Simulation summary

SrZnTi2O6 (space group C2/c), (010) surface, ending in Zn over 2 O and Sr, from the bulk band edges
functional: r²SCAN
ionization energy: 6.03 eV

BiCuO₂ (space group P2₁/m, monoclinic), (010) face, top layer BiCuO₂, then BiCuO₂, from the bulk band edges
functional: HSE06
ionization energy: 5.23 eV

BiTa3O9 (space group P21/m), (10-2) surface, ending in 2 O over 2 O and O, from the bulk band edges
functional: HSE06
ionization energy: 8.50 eV

LaZnB5O10 (space group P21/c), (10-2) surface, ending in LaO over BO, from the bulk band edges
functional: r²SCAN
ionization energy: 6.02 eV